Simulation summary

Within r2SCAN-D4/SMD//B3LYP-D4, the aqueous cleavage of the W-O bond of WO2(OH)-OWO2OH (a cluster model of WO3) by water (helped by NH3) (3 further explicit waters, etchant at 1 mol/L, hydrolysis) (remark: this method missed its lab check; the vibrations don't confirm a saddle; includes the metal's uptake of water; the metal may hold too few waters; forms with a further bridge, which can be much lower, were left out) is found to have a relative Gibbs free energy of the W–O cleavage TS at 25 °C (separated reactants = 0) of -51.7 kJ/mol.
the aqueous-phase Ge–Ge cleavage reaction of GeH<sub>2</sub>(GeH<sub>3</sub>)-GeH<sub>3</sub> (a cluster model for Ge) with F⁻ (no extra explicit H2O, [etchant] = 1 M, direct route, no adduct) was studied in DLPNO-CCSD(T)/CBS//B3LYP-D4 plus ωB97M-V/SMD solvation (remark: this method missed its lab check; no saddle was found, so a constrained structure stands in for it; with so few waters the separated reactants lie too high, so the etchant seems too reactive), where its Gibbs energy of the transition state relative to the separated reactants (Ge-F forms and Ge-Ge breaks, 25 °C) equals 63.7 kJ/mol.
Within PBE0-D3(BJ)/SMD//B3LYP-D4, Si-H bond oxidation by HOCl in aqueous solution (Si cluster model Si(SiH<sub>3</sub>)<sub>3</sub>-H) (3 additional explicit water molecules, 1 M etchant, single-step oxidation) (remark: this method missed its lab check) is found to have a Gibbs energy of the transition state relative to the separated reactants (Si-O forms, H-O forms, Si-H breaks, O-Cl breaks and H transfer, 25 °C) of 113.5 kJ/mol.